{"formula": "LiInS2", "sg": "Pna21", "xc": "an optimally tuned hybrid (PBE-based, with a spin-orbit correction)", "calculated E_g,dir − E_g,fund (OT hybrid functional) [eV]": 0.00}
{"formula": "Na₄O₄Si", "sg": "#2", "xc": "an optimally tuned hybrid (PBE-based)", "calculated E_g,dir − E_g,fund (OT hybrid functional) [eV]": 0.10, "tuned short-range exact-exchange admixture [%]": 35.9, "spread of the Wannier function used for tuning [Å²]": 2.19}
{"formula": "NaBaSb", "sg": "P-62m", "xc": "an optimally tuned hybrid (PBE-based, with a spin-orbit correction)", "calculated E_g,dir − E_g,fund (OT hybrid functional) [eV]": 0.00}
{"formula": "BiCdClO₂", "sg": "#11", "xc": "an optimally tuned hybrid (PBE-based, with a spin-orbit correction)", "calculated E_g,dir − E_g,fund (OT hybrid functional) [eV]": 0.13}
{"formula": "BF₂H₂KO₂", "sg": "#43", "xc": "an optimally tuned hybrid (PBE-based)", "calculated E_g,dir − E_g,fund (OT hybrid functional) [eV]": 0.00, "tuned short-range exact-exchange admixture [%]": 42.6, "spread of the Wannier function used for tuning [Å²]": 1.11}
{"formula": "matlockite-type FISr", "xc": "an optimally tuned hybrid (PBE-based, with a spin-orbit correction)", "calculated E_g,dir − E_g,fund (OT hybrid functional) [eV]": 0.00}
{"formula": "CuLiMgS₂", "sg": "#156", "xc": "an optimally tuned hybrid (PBE-based, with a spin-orbit correction)", "calculated E_g,dir − E_g,fund (OT hybrid functional) [eV]": 0.00}
{"formula": "KAs3O4Cl2", "sg": "P1", "xc": "an optimally tuned hybrid (PBE-based, with a spin-orbit correction)", "calculated E_g,dir − E_g,fund (OT hybrid functional) [eV]": 0.03}
{"formula": "minium (O₄Pb₃)", "xc": "an optimally tuned hybrid (PBE-based, with a spin-orbit correction)", "calculated E_g,dir − E_g,fund (OT hybrid functional) [eV]": 0.05}
{"formula": "NaClO₄·H₂O", "sg": "#15", "xc": "an optimally tuned hybrid (PBE-based)", "calculated E_g,dir − E_g,fund (OT hybrid functional) [eV]": 0.03, "tuned short-range exact-exchange admixture [%]": 47.1, "spread of the Wannier function used for tuning [Å²]": 2.55}